When MoCp2Cl2 adsorbed on Mo(110) precovered with 9.1 NH per nm² (slab cell with a surface area of 1.75 nm²) is calculated with r²SCAN+rVV10//rev-vdW-DF2 (remark: the same calculation in rev-vdW-DF2 missed its lab check on clean surfaces; the layer rearranges into a higher form than its reference, and a lower one may exist; an adsorbed state may be short-lived; it may split as it lands; the layer has a lower arrangement that the search missed; it binds differently on the clean surface), the change in adsorption energy from the clean surface (positive if weaker) is 1.68 eV. We ran PBEsol on HSE06 geometries on the N–F complex (N_O–F_O) in HfO4Si (I4_1/amd) (charge -1, spin 1/2, about Cs symmetry, nucleus: Si with 4 O at 1.64 to 1.68 Å and 1 Si at 2.64 Å, 2.64 Å from the atom with the most spin) (remark: this charge is never the stable one) and found that its net spin on the atom (in its Voronoi cell) is 0.131 electrons. We ran r2SCAN on a Ga atom (bonded to 4 O; 2.93 Å from the defect) at an O vacancy holding one H (charge +1; as H on metal; the missing O was bonded to 3 Ga; nearest metals Ga at 1.6 Å, Ga at 2.0 Å, Ga at 3.0 Å, Ga at 3.1 Å and Zn at 3.3 Å) in amorphous Ga-Zn oxide (Ga:Zn = 5:1) (remark: such values missed their lab check; a learned potential made the glass; includes a lasting rearrangement of the glass) and found that its quadrupole coupling C_Q of ⁷¹Ga is -17.9 MHz and its field-gradient asymmetry η is 0.79. When substitutional Ni on the B site in BN (F-43m) (charge 0, spin 3/2, about Td symmetry, nucleus: N with 4 B at 1.55 to 1.57 Å, 3.97 Å from the atom with the most spin, mean of 12 alike) is calculated with HSE06, the principal ¹⁴N hyperfine value (smallest in size) is 0.98 MHz, the principal ¹⁴N hyperfine value (middle in size) is 0.98 MHz, the principal ¹⁴N hyperfine value (largest in size) is 2.06 MHz and the core-polarization part of the isotropic ¹⁴N hyperfine coupling is -0.26 MHz. When a C dangling bond (backed by three C, a C on a Si site of the top layer) with As in place of the C near the interface of SiO2 on the polar faces of 4H-SiC (model 4) (1.1 Å deep in 4H-SiC, interface 1, Si-face (0001) 4H-SiC/SiO2) is calculated with HISS (remark: one site in one model; shallow levels aren't counted), the stable charge with the Fermi level at the VBM of 4H-SiC is 1 e and the stable charge with the Fermi level at the CBM of 4H-SiC is 0.00 e. We ran ωB97M-V//ωB97X-D3(BJ) on the gas-phase ligand exchange InCl3 + Al(N(CH3)2)3 → In(N(CH3)2)Cl2 + Al(N(CH3)2)2Cl (remark: not checked against measurements) and found that its reaction enthalpy at 298 K is 5.9 kJ/mol, its Gibbs energy of reaction at 100 °C and 1 bar is -3.4 kJ/mol, its Gibbs energy of reaction at 200 °C and 1 bar is -5.5 kJ/mol, its Gibbs energy of reaction at 300 °C and 1 bar is -7.5 kJ/mol and its Gibbs energy of reaction at 400 °C and 1 bar is -9.5 kJ/mol. We ran HISS on substitutional Re on the Al site in α-Al2O3 (R-3c) (total magnetic moment 0 μB for q = +4 and 1 μB for q = +3) (remark: an unsure charge correction; such barriers missed their lab check, and real ones can be far lower) and found that its classical capture barrier from the configuration-coordinate curves (hole capture at charge +3) is 0.04 eV and its Marcus capture barrier (hole capture at charge +3) is 0.04 eV. We ran PBEsol at r²SCAN's lattice on B on Ga's site next to interstitial N in wurtzite GaN (P63mc) (charge -1, Cs symmetry, local vibrational mode: the highest of 10, shared by the defect's N and B) and found that its harmonic wavenumber is 1234 cm-1. We ran r2SCAN on ZrN (Fm-3m) (in tension along [211], other stresses relaxed) and found that its distance between the Zr-N neighbours that the load stretches most (at 12.5% tensile strain) is 2.476 Å, its distance between the Zr-N neighbours that the load stretches most (at 15% tensile strain) is 2.530 Å, its distance between the Zr-N neighbours that the load stretches most (at 16% tensile strain) is 2.555 Å, its distance between the Zr-N neighbours that the load stretches most (at 17.5% tensile strain) is 2.592 Å and its distance between the Zr-N neighbours that the load stretches most (at 20% tensile strain) is 2.661 Å. We ran r²SCAN molecular dynamics on a lattice P atom given an initial recoil energy in GaP (F-43m) (individual trajectory, 144-atom cell, T = 0 K, struck atom bound to 4 Ga atoms and given 13.1 eV of kinetic energy, directed about 3° from [100] and 52° from the direction of a bonding partner, Ga atom 4.2 Å forward along the recoil axis at a lateral offset of 1.8 Å) and found that its time of the highest potential energy is 78.6 fs, its distance of the struck atom from its site (at the highest potential energy) is 3.34 Å, its closest Ga-Ga approach in the cell is 2.51 Å, its closest Ga-P approach in the cell is 1.95 Å and its closest P-P approach in the cell is 2.01 Å. When a C atom (bonded to 2 H and 2 C; one of 2 alike) of intact adsorbed BuNH2 on a-Si3N4 surface at coverages of 4.3 nm⁻² for NH2 and 4.3 nm⁻² for NH (adsorbed at an areal density of 0.86/nm²) is calculated with PBEsol ΔSCF on r²SCAN+rVV10 geometries (remark: not checked against measurements; one small patch, and a learned potential made the glass; the surface is metastable, as it has a lower form; a bond of the surface opens), the core-level C 1s binding-energy shift (relative to C bonded to 2 H and 2 C in gaseous BuNH2, a mean over 2 such atoms) is -0.50 eV. We ran r2SCAN on the P–Cd complex (P_In–Cd_In) in zinc blende InP (F-43m) (q = +1) (remark: such values missed their lab check, which had only other elements; one k-point can split like atoms by about 0.3 eV) and found that its initial-state P 2p binding-energy shift from the perfect crystal (one atom 1.3 Å from the defect's centre) is 0.87 eV, its initial-state P 2p binding-energy shift from the perfect crystal (one atom 2.1 Å from the defect's centre) is 3.34 eV, its initial-state P 2p binding-energy shift from the perfect crystal (mean over 2 atoms 3.0 Å from the defect's centre) is 1.10 eV, its initial-state P 2p binding-energy shift from the perfect crystal (mean over 2 atoms 3.3 Å from the defect's centre) is -0.11 eV, its initial-state In 3d binding-energy shift from the perfect crystal (mean over 2 atoms 3.5 Å from the defect's centre) is 0.34 eV and its initial-state In 3d binding-energy shift from the perfect crystal (mean over 2 atoms 3.6 Å from the defect's centre) is 0.41 eV. We ran HSE06 on an O atom (bonded to 1 Si at 1.69 Å and 2 Hf at 2.13 to 2.19 Å; 5.4 Å from the defect's centre; 3.1 Å into the amorphous HfSiO4 from the interface) at an O vacancy (charge 0; 2.8 Å into the amorphous HfSiO4 from the interface) in a stack of HfSiO4 on (001)-oriented Si (remark: one small model of the interface; includes a wider rearrangement of the stack; atoms move off their sites) and found that its intrinsic-atomic-orbital (IAO) charge of O (ground state) is -0.85 e. When the Σ59 (553)[1-10] symmetric tilt grain boundary in fcc Cu (cutoff 450 eV, 50-site bicrystal, shortest transverse dimension 2.5 Å, GBs spaced 12 Å, strained in tension along the normal at 0 K with transverse lattice vectors frozen) is calculated with r2SCAN (remark: not checked against measurements; a rearranged structure's, as it gave way in part first, so it may depend much on the loading steps; usually a few % past an instability), the ideal tensile strength (the highest normal stress) is 12.5 GPa. When N-decorated O vacancy near the interface of amorphous SiO2 on amorphous InGaZnO4 (interface model 2) (1.3 angstroms inside the InGaZnO4 (amorphous) from interface 2) is calculated with HSE06 (remark: one site in one model; the glass itself may hold the carrier; the defect moves or rebonds away from this site; includes a wider rearrangement of the stack; an unsure charge correction; this method missed its lab check), the transition level above valence band of amorphous InGaZnO4 (+5/+2) is 1.74 eV. When the gas-phase dissociation Me2NNH2⁺ → NMe2⁺ (rearranged) + NH2 (parent molecule: 1,1-dimethylhydrazine) is calculated with ωB97M-V//ωB97X-D3(BJ) (remark: not checked against measurements), the dissociation energy at 0 K is 1.17 eV.